compound  symmetry  case  functional  remark  result
orthorhombic SrCaGe  #62  -  PBEsol+D3(BJ)  doubtful: it includes the strain energy of another functional's geometry  formation enthalpy -0.8 eV atom⁻¹
(11-20) trigonal Ga2NAs surface  #156  7.1 Å film  r²SCAN+D4  doubtful: it includes the strain energy of another functional's geometry  E_surf 0.3 J/m2
Ge7C  P-3m1  B substituting for C, 25% B  optB86b-vdW  -  electronic density of states near the Fermi level (within about 0.4 eV) 0.154 states/eV per atom
(10-10) trigonal Mg6S3Te2Se surface  #157  12.8 Å film  LDA  -  computed smallest direct gap 2.277 eV
rhombohedral PtTe  #166  free-standing 2D crystal, 3 layers  r2SCAN  -  electronic density of states near the Fermi level (within about 0.2 eV) 0.453 states/eV per atom
(100) orthorhombic CoNiSi surface  #62  9.8 Å film  PBEsol  -  electronic density of states near the Fermi level (within about 0.2 eV) 0.928 states/eV per atom
HfZr2TiSi3Ge  Pm  -  PET-OMAD-S (machine-learned potential)  -  isotropic aggregate VS 3.498 km/s; Debye temperature from elastic constants 451.2 K
AlNbN2Br2  Pm  -  PBE+D3(BJ)  -  cell length a 5.633 Å; length of lattice vector b 3.261 Å; unit cell dimension c 5.664 Å; crystal density 4.931 g/cm³; ⟨dNN⟩ 2.188 Å; ∠(a, c) of the conventional cell 94.99 degrees
monoclinic TaWMo2S8  #8  free-standing 2D crystal, 2 layers  r²SCAN+D3(BJ)  -  ⟨dNN⟩ 2.406 Å; vertical height h between the lowest and highest atoms 9.201 Å; mean interlayer distance 6.071 Å
α-vanadia  -  free-standing 2D crystal, 2 layers  r²SCAN+rVV10  -  ionization energy 9.1 eV
trigonal NbW3S2Se6  #156  -  r²SCAN+D3(BJ)  -  cell length a 3.302 Å; unit cell dimension c 25.61 Å
(010) orthorhombic hafnium titanate surface  #18  10.1 Å film  rSCAN  doubtful: it includes the strain energy of another functional's geometry  E_surf 1.4 J/m2